DFT results

LDA gives 1T-MoTe2 (P-3m1) a density of states within about 0.2 eV of the Fermi energy of 0.390 states/eV per atom.
LDA predicts that Mg4As2Se (P4/mmm, #123) has a density of states within about 0.2 eV of the Fermi energy of 0.408 states/eV per atom.
PBEsol gives La3Al (Pm-3m, #221) (using the La3In cell parameters) a density of states within about 0.2 eV of the Fermi energy of 1.360 states/eV per atom, an average Fermi velocity of 3.168 10⁵ m/s, a Voigt–Reuss–Hill shear modulus of 20.08 GPa, a Hill-averaged Young's modulus of 50.77 GPa, an elastic tensor component C11 of 55.71 GPa and an elastic tensor component C12 of 26.05 GPa.
LDA predicts that B2 MgAg (Pm-3m, #221) has a density of states within about 0.2 eV of the Fermi energy of 0.287 states/eV per atom, an isotropically averaged Drude plasma energy of 8.411 eV and an orientation-averaged ρλ product of 9.296 10⁻¹⁶ Ω m².
LDA predicts that InAl2 (I4/mmm, #139) (under 8 GPa) has a density of states within about 0.2 eV of the Fermi energy of 0.395 states/eV per atom.
LDA gives ordered Si0.5Sn0.5 (R3m, #160) a density of states within about 0.2 eV of the Fermi energy of 0.133 states/eV per atom.
r2SCAN gives CrFeRh4Ge2 (R-3m, #166) a density of states within about 0.2 eV of the Fermi energy of 0.697 states/eV per atom, a spin polarization P close to the Fermi level of -12.65 % and a maximum atom-resolved spin moment of 3.408 μ_B.
optB88-vdW gives TaMoCuAl5 (P4/mmm, #123) ((001) in-plane biaxial strain of -1%) a density of states within about 0.2 eV of the Fermi energy of 0.377 states/eV per atom.
PBE+D3(BJ) gives CuSiO3 (Pmn2_1, #31) (under 2 GPa) a density of states within about 0.2 eV of the Fermi energy of 0.367 states/eV per atom.
PBEsol gives FeCoSn2 (P2_1, #4) a density of states within about 0.2 eV of the Fermi energy of 0.677 states/eV per atom, a spin polarization P close to the Fermi level of -48.64 % and a maximum atom-resolved spin moment of 1.402 μ_B.
PBE+SOC gives a two-dimensional structure of ordered GeS0.5Se1.5 a density of states within about 0.2 eV of the Fermi energy of 0.225 states/eV per atom.
PBEsol gives Pb5Bi (R32) a density of states within about 0.2 eV of the Fermi energy of 0.491 states/eV per atom.
PBEsol gives Cd6As3Bi (R-3m, #166) a density of states within about 0.2 eV of the Fermi energy of 0.407 states/eV per atom.
WC predicts that Cr3Fe3Sn2 (P-6m2, #187) has a density of states within about 0.2 eV of the Fermi energy of 0.716 states/eV per atom, a spin polarization P close to the Fermi level of 19.71 % and a maximum atom-resolved spin moment of 2.186 μ_B.
PBE predicts that ZrTa2 (I4/mmm, #139) (uniaxial [001] strain of +3%) has a density of states within about 0.2 eV of the Fermi energy of 1.293 states/eV per atom, a strain energy E_s of 6.783 meV/atom and a uniaxial tensile stress (negative in compression) of 3.468 GPa.
r2SCAN gives TiW2NbC4 (Pmm2, #25) (under 15 GPa) a density of states within about 0.2 eV of the Fermi energy of 0.533 states/eV per atom.
revPBE predicts that ScGaAl2As4 (P4/mmm) has a density of states within about 0.2 eV of the Fermi energy of 0.330 states/eV per atom.
LDA predicts that SnMoSe4 (P2/m, #10) has a density of states within about 0.2 eV of the Fermi energy of 0.542 states/eV per atom.
LDA gives Au2SrSnO4 (P-3m1, #164) ((10-10) in-plane biaxial strain of +3.6%) (remark: doubtful: the average over energy may be far from the value at the Fermi level itself, and can even change the other way) a density of states within about 0.2 eV of the Fermi energy of 0.693 states/eV per atom.
PBE gives Ti2ZrMoSi4 (Pmm2) a density of states within about 0.2 eV of the Fermi energy of 0.646 states/eV per atom.
rVV10 predicts that Sc3RuIr2P3 (Amm2, #38) ((010) in-plane biaxial strain of +1%) has a density of states within about 0.2 eV of the Fermi energy of 0.510 states/eV per atom.
PBE gives GdPtHgCd (F-43m, #216) (uniaxial [111] strain of +1.6%) a density of states within about 0.2 eV of the Fermi energy of 0.609 states/eV per atom, an average Fermi velocity of 6.436 10⁵ m/s, a spin polarization P close to the Fermi level of -2.67 %, a maximum atom-resolved spin moment of 6.969 μ_B, a strain energy E_s of 0.701 meV/atom and a uniaxial tensile stress (negative in compression) of 0.683 GPa.
r2SCAN+SOC gives a two-dimensional structure of WReS3Te a density of states within about 0.2 eV of the Fermi energy of 0.500 states/eV per atom.
revPBE predicts that NaYBi (I4/mmm, #139) ((001) in-plane biaxial strain of -4.5%) has a density of states within about 0.2 eV of the Fermi energy of 0.570 states/eV per atom, a strain energy E_s of 42.92 meV/atom and a ⟨σ_∥⟩ (tension positive) of -5.123 GPa.